First-principles data

Calculations on Ir$_2$AlInO$_8$ in P$\bar{1}$ with mBEEF yield a formation energy of -1.5 eV per atom.
With PET-OMat-S (machine-learned potential), we obtain for Au$_5$Cu$_4$Ge in P4/mmm a formation energy of 0.0 eV per atom.
With PET-OMat-S (machine-learned potential), we obtain for Ir$_2$RhPt$_{12}$ in I4/m a formation energy of 0.0 eV per atom.
With HSE, we obtain for Cu$_3$AgPb$_2$Te$_6$ in P1 (remark: doubtful: it includes the strain energy of another functional's geometry) a formation energy of -0.1 eV per atom.
With PBEsol+D3(BJ), we obtain for CsGaCl3 in P-1 (remark: doubtful: it includes the strain energy of another functional's geometry) a formation energy of -1.6 eV per atom.
With r²SCAN, we obtain for NiPd$_5$Sn$_8$ in P1 a formation energy of -0.4 eV per atom.
With r2SCAN+SOC, we obtain for KInCl3 in R3 a formation energy of -1.7 eV per atom.
Calculations on Sc$_4$TiIn$_5$ in P4/mmm with GGA-PBEsol yield a formation energy of -0.4 eV per atom.
With SevenNet-l3i5 (machine-learned potential), we obtain for Co$_2$AgAl$_3$ in P4/mmm a formation energy of -0.5 eV per atom.
With GGA-PBEsol, we obtain for V$_2$ZnHg$_3$Ga$_2$ in Fmmm a formation energy of 0.1 eV per atom.
Calculations on LiH4AsCO3 in P21/c with r2SCAN+D3(BJ) yield a formation energy of -1.0 eV per atom.
Calculations on KAuI$_4$ (potassium tetraiodoaurate) in P2$_1$/c with vdW-DF-cx (remark: doubtful: it includes the strain energy of another functional's geometry) yield a formation energy of -0.9 eV per atom.
Calculations on AgAlSiSe$_4$ in I$\bar{4}$ with HSE yield a formation energy of -0.7 eV per atom.
Calculations on BaSn$_2$O$_3$ in Imma with MS-B86bl (remark: doubtful: it includes the strain energy of another functional's geometry) yield a formation energy of -1.7 eV per atom.
With GGA-PBEsol, we obtain for ScPt$_2$Si in Cmcm a formation energy of -1.2 eV per atom.
With HSE, we obtain for Ba5Zn3Cd3 in P-6m2 (remark: doubtful: it includes the strain energy of another functional's geometry) a formation energy of -0.2 eV per atom.